First-principles data

the aqueous-phase scission of the Si-C linkage by HF2⁻ in the SiF3-CH3 cluster representing an organosilicate low-κ dielectric (microsolvated by 4 extra waters, 1 mol/L etchant, associative route) was studied in ωB97M-V/SMD//B3LYP-D4 (remark: this method missed its lab check), where its E_el(product complex) − E_el(separated reactants) equals -186.1 kJ/mol.
Within ωB97M-V/SMD//B3LYP-D4, the aqueous cleavage of the Si-As bond of Si(OH)3-AsH2 (a cluster model of arsenic-doped silicon) by HF2⁻ (microsolvated by 3 extra waters, 1 mol/L etchant, associative route) (remark: this method missed its lab check) is found to have an E_el(product complex) − E_el(separated reactants) of -139.6 kJ/mol.
the aqueous cleavage of the Si-Si bond of SiH(OSiH3)(SiH3)-SiH3 (a cluster model of silicon's native oxide) by OH⁻ (3 further explicit waters, etchant at 1 mol/L, associative path) was studied in ωB97M-V/SMD//B3LYP-D4 (remark: this method missed its lab check), where its E_el(product complex) − E_el(separated reactants) equals -171.9 kJ/mol.
Within ωB97M-V/SMD//B3LYP-D4, the aqueous cleavage of the Ge-O bond of Ge(OH)3-OH by H2O2 (keeping its O-O bond) (3 further explicit waters, etchant at 1 mol/L, associative path) (remark: this method missed its lab check) is found to have an E_el(product complex) − E_el(separated reactants) of -33.3 kJ/mol.
Within ωB97M-V/SMD//B3LYP-D4, the aqueous cleavage of the Hf-O bond of Hf(OH)3-OZr(OH)3 (a cluster model of doped or mixed HfO2) by F⁻ (3 further explicit waters, etchant at 1 mol/L, a path on which the metal first binds the new group) (remark: this method missed its lab check; includes the metal's uptake of water; the metal may hold too few waters; forms with a further bridge, which can be much lower, were left out) is found to have an E_el(product complex) − E_el(separated reactants) of -150.6 kJ/mol.
the aqueous cleavage of the Si-N bond of Si(CH3)2(NH2)-NHSiH3 (a cluster model of SiCN) by HF with H3O⁺ (3 further explicit waters, etchant at 1 mol/L, its parts already together, associative path) was studied in ωB97M-V/SMD//B3LYP-D4 (remark: this method missed its lab check), where its E_el(product complex) − E_el(separated reactants) equals -183.6 kJ/mol.
Within ωB97M-V/SMD//B3LYP-D4, the aqueous cleavage of the B-N bond of B(OH)2-NHB(NH2)2 (a cluster model of boron nitride) by OH⁻ (3 further explicit waters, etchant at 1 mol/L, associative path) (remark: this method missed its lab check) is found to have an E_el(product complex) − E_el(separated reactants) of -92.6 kJ/mol.
Si-H bond cleavage in Si(OSiH3)3-H (cluster model of Si native oxide) by aqueous NH2O⁻ (microsolvated by 3 extra waters, 1 mol/L etchant, associative route) was studied in ωB97M-V/SMD//B3LYP-D4 (remark: this method missed its lab check), where its E_el(product complex) − E_el(separated reactants) equals -150.4 kJ/mol.
Within ωB97M-V/SMD//B3LYP-D4, Al-O cleavage by H3PO4(aq) in a model of Al silicate (cluster: [Al(OH)3-OSi(OH)3]⁻) (3 additional explicit H₂O, etchant at 1 mol L⁻¹, path starting with binding of the new group at the metal center) (remark: this method missed its lab check; includes the metal's uptake of water; the metal may hold too few waters; forms with a further bridge, which can be much lower, were left out) is found to have an E_el(product complex) − E_el(separated reactants) of -96.8 kJ/mol.
Within ωB97M-V/SMD//B3LYP-D4, Ge–Ge bond rupture on OH⁻ attack in aqueous medium (germanium represented by the cluster Ge(OH)3–GeH3) (microsolvated by 3 extra waters, 1 mol/L etchant, associative route) (remark: this method missed its lab check) is found to have an E_el(product complex) − E_el(separated reactants) of -64.7 kJ/mol.
Within ωB97M-V/SMD//B3LYP-D4, the aqueous cleavage of the Si-Si bond of SiF-Si across the dimer of a nine-atom cage cut from Si(100) and capped with H (a cluster model of silicon) by F⁻ (3 further explicit waters, etchant at 1 mol/L, associative path) (remark: this method missed its lab check) is found to have an E_el(product complex) − E_el(separated reactants) of -160.3 kJ/mol.
Within ωB97M-V/SMD//B3LYP-D4, Si–N hydrolysis at Si(NH2)2-NH in cyclic Si(NH2)2NH(SiH2NH) (silicon nitride cluster model, aq, H3PO4-assisted) (microsolvated by 3 extra waters, 1 mol/L etchant, associative route) (remark: this method missed its lab check) is found to have an E_el(product complex) − E_el(separated reactants) of -239.7 kJ/mol.
the Si-N bond-breaking reaction of the SiON model cluster Si(OSiH3)(NH2)2-NHSiH3 by acid hydrolysis with H3O⁺ as the aqueous etchant (microsolvated by 3 extra waters, 1 mol/L etchant, associative route) was studied in ωB97M-V/SMD//B3LYP-D4 (remark: this method missed its lab check), where its E_el(product complex) − E_el(separated reactants) equals -187.8 kJ/mol.
Within ωB97M-V/SMD//B3LYP-D4, the aqueous cleavage of the Si-N bond of Si(NH2)2(OH)-NHSiH3 (a cluster model of silicon nitride) by HO2⁻ (keeping its O-O bond) (microsolvated by 3 extra waters, 1 mol/L etchant, associative route) (remark: this method missed its lab check) is found to have an E_el(product complex) − E_el(separated reactants) of -74.4 kJ/mol.
the breaking of the Si-O bond in a cluster model of SiO2, Si(OSiH3)3-OSiH3, by HF with H3O⁺ participation in the aqueous phase (3 more waters included explicitly, 1 mol dm⁻³ etchant with its components already associated, proceeds associatively) was studied in ωB97M-V/SMD//B3LYP-D4 (remark: this method missed its lab check), where its E_el(product complex) − E_el(separated reactants) equals -49.7 kJ/mol.
the Ge-H cleavage reaction between the OH⁻ anion and SiGe in aqueous media (cluster model: Ge(SiH3)(OH)2-H) (microsolvated by 3 extra waters, 1 mol/L etchant, associative route) was studied in ωB97M-V/SMD//B3LYP-D4 (remark: this method missed its lab check), where its E_el(product complex) − E_el(separated reactants) equals -59.8 kJ/mol.